gas-phase reaction Si(OCH3)3(CH2CH2CH3) + SiF(OSiH3)3 → SiF(OCH3)2(CH2CH2CH3) + Si(OCH3)(OSiH3)3, second reactant: a molecular model of a fluoride; surface modeled: silica by ωB97M-V//ωB97X-D3(BJ) => Eckart tunneling correction factor for the highest transition state at 100 °C 1, Eckart tunneling correction factor for the highest transition state at 200 °C 1, Eckart tunneling correction factor for the highest transition state at 300 °C 1, Eckart tunneling correction factor for the highest transition state at 400 °C 1
gas-phase dissociation Sn(dmamp)2⁺ → Sn(dmamp) + dmamp⁺ (rearranged), dmamp: 1-dimethylamino-2-methyl-2-propoxo by ωB97M-V//ωB97X-D3(BJ) (remark: not checked against measurements) => energy of dissociation at 0 K 2.00 eV
amorphous mixed oxide of indium, gallium and zinc in the atomic proportions 2:1:2, O atom (bonded to 2 In and 2 Zn; 3.70 Å from the defect) at an O vacancy (charge 0; the missing O was bonded to 1 In and 2 Ga; nearest metals Ga at 1.6 Å, Ga at 1.6 Å, In at 2.7 Å, Ga at 3.2 Å and Zn at 3.3 Å) by LAK on r2SCAN geometries (remark: such values missed their lab check; a learned potential made the glass) => ¹⁷O QCC (C_Q) -3.13 MHz
amorphous In-Ga mixed oxide with a molar In-to-Ga ratio of 2:1, In atom (bonded to 5 O; to 6 O without the defect; 2.46 Å from the defect) at an O vacancy (charge +2; the missing O was bonded to 2 In and 1 Ga; nearest metals Ga at 1.8 Å, In at 2.5 Å, In at 2.6 Å, In at 2.9 Å and In at 3.4 Å) by r2SCAN (remark: not checked against measurements; a learned potential made the glass; includes a lasting rearrangement of the glass; without the cell's charged background, about 0.2 eV higher per unit of positive charge; with the core hole its sign may differ) => In 1s XPS binding energy shift (initial-state approximation) referenced to the mean of all In sites in the defect-free film 0.25 eV, In 1s BE shift (initial state only, same atom, defective minus pristine) 0.51 eV
CH$_3$OH* dissociation to CH$_2$OH* + H* on the RhAl(110) surface exposing both Al and Rh by optB88-vdW//rev-vdW-DF2 (remark: not checked against measurements) => Δ$_r$E for separately adsorbed species 0.12 eV
dried amorphous SiO$_2$ substrate with exposed, strained silicon sites and 1.4 × 10¹⁴ free OH groups per cm², Si atom (in SiH3; bonded to 3 H, and to O of the surface) of reacted trisilylamine (split into H6NSi2 (on Si) and SiH3 (on O)), coverage 0.69 × 10¹⁴ cm⁻² by HSE06 ΔSCF on r2SCAN+rVV10 geometries (remark: not checked against measurements; one small patch, and a learned potential made the glass; the surface is metastable, as it has a lower form; other products may be lower) => Si 2p3/2 CLS (reference: Si bonded to 3 H and N in SiH$_3$(NSi$_2$H$_6$) gas) 0.13 eV
cluster of 3 W atoms on the bare GaN(10$\bar{1}$0) surface, lowest-energy isomer identified, without surface reaction by r2SCAN+rVV10 (remark: this method missed its lab check; rests on an intact structure that is metastable against reacting with the surface) => detachment energy of one atom to an isolated adatom 1.50 eV
aluminium (Fm$\bar{3}$m), ruthenium on an aluminum site at a coherent twin boundary (CTB) on (111), referenced to the corresponding site in the bulk crystal by r2SCAN (VASP) (remark: not checked against measurements; the reference site may not be converged) => site energy at 0.0 Å from the fault center (hexagonal stacking) 0.011 eV, E$_{site}$ at d = 2.3 Å from the fault center (cubic layer) 0.199 eV, E$_{site}$ at d = 4.6 Å from the fault center (cubic layer) -0.013 eV, E$_{site}$ at d = 6.9 Å from the fault center (cubic layer) 0.029 eV
bare NiAl(110), surface Al atom (bonded to 6 Ni and 4 Al, and to N of the adsorbate; 0.1 Å above the adsorbate-free surface's top heavy atom) beside intact adsorbed NH2, coverage 1.08 per nm² by r2SCAN+rVV10 => shortest Al–Ni bond length 2.44 angstrom, maximum Al–Ni bond length 2.65 angstrom, lower end of the Al–Al bond-length range 2.85 angstrom, longest Al–Al bond 3.01 angstrom, surface–adsorbate Al–N bond length 1.91 angstrom
vapor-phase conversion of TaBr$_5$ and SiCl$_3$ into TaBr$_4$ and SiBrCl$_3$ by an abstraction mechanism by collision theory for hard spheres 5 Å across (remark: not checked against measurements; no saddle was found, and the real rate may be far lower) => log10 of the upper-bound bimolecular rate constant in cm³/(molecule·s) at 100 °C (high-pressure limit) -9.7, log10 of the upper-bound bimolecular rate constant in cm³/(molecule·s) at 200 °C (high-pressure limit) -9.6, log10 of the upper-bound bimolecular rate constant in cm³/(molecule·s) at 300 °C (high-pressure limit) -9.6, log10 of the upper-bound bimolecular rate constant in cm³/(molecule·s) at 400 °C (high-pressure limit) -9.5
gas-phase bond fission of CF$_2$I$_2$ yielding CFI$_2$ + F by CCSD(T)//ωB97X-D3(BJ) (remark: not checked against measurements) => bond dissociation energy at 0 K 4.68 eV
amorphous mixed oxide of indium, gallium and zinc in the atomic proportions 1:3:2, O atom (bonded to 3 In and 1 Ga; 3.23 Å from the defect) at interstitial H (charge +1; as a hydroxyl; nearest metals Zn at 2.4 Å, In at 2.5 Å, In at 2.8 Å, Ga at 2.9 Å and Zn at 2.9 Å) by r2SCAN (remark: not checked against measurements; a learned potential made the glass; without the cell's charged background, about 0.2 eV higher per unit of positive charge; with the core hole its sign may differ) => O 1s XPS binding energy shift (initial-state approximation) referenced to the mean of all O sites in the defect-free film 0.19 eV, O 1s BE shift (initial state only, same atom, defective minus pristine) 0.15 eV
In adatom on free-standing monolayer 2H-MoSe$_2$ by r2SCAN+rVV10 => preferred charge state when the Fermi level lies at the middle of the band gap 1 e
2H-tungsten(IV) selenide (P6$_3$/mmc), Pt-for-W substitution, each chemical potential set to the energy per atom of the pure element by HSE06 (remark: a hybrid suits this metal reservoir poorly; not checked against measurements) => energy of defect formation with the Fermi level at the gap centre 3.60 eV, favoured charge state with the Fermi energy at the middle of the band gap -1 e, defect formation energy at the valence band maximum (q = 0) 3.60 eV, defect formation energy at the valence band maximum (q = -1) 4.36 eV, defect formation energy at the valence band maximum (q = -2) 5.78 eV
an O vacancy near the interface of amorphous Al2O3 on β-Ga2O3(-201), 1.1 Å into the amorphous Al2O3 from interface 1 by HISS (remark: one site in one model; shallow levels aren't counted; a lower structure may be missing) => stable charge with the Fermi level at the VBM of β-Ga2O3 2 e, stable charge with the Fermi level at the CBM of β-Ga2O3 0.00 e
HfO$_2$, tetragonal, S.G. P42/nmc, 12.5% of cation sites occupied by Ce, polar-phase (111) in-plane lattice, ε$_∥$ = 0%, this phase in its lowest-energy epitaxial orientation, single quasirandom Hf$_{28}$Ce$_4$O$_{64}$ supercell by r2SCAN+rVV10 (remark: this method missed its lab check; the tetragonal cell is distorted, and is tetragonal only on average) => mean static dielectric constant at fixed strain 26.4, out-of-plane static permittivity at fixed strain, fourfold axis about 55° from the film normal 26.3, minimum principal value of the static relative permittivity tensor at fixed strain 23.7, middle principal static relative permittivity at fixed strain 26.3, largest principal static dielectric constant at fixed strain 29.4